amorphous In-Ga-Zn oxide (In:Ga:Zn = 10:1:1), O atom (neighbours In at 2.09 Å (which has 5 O), In at 2.22 Å (6 O), In at 2.24 Å (6 O), In at 2.25 Å (6 O)), defect-free, quenched sample 5 by LAK ΔSCF on r²SCAN geometries (remark: not checked against measurements; a learned potential made the glass) => core-level O 1s binding-energy shift (relative to its element's mean in the defect-free film) 0.12 eV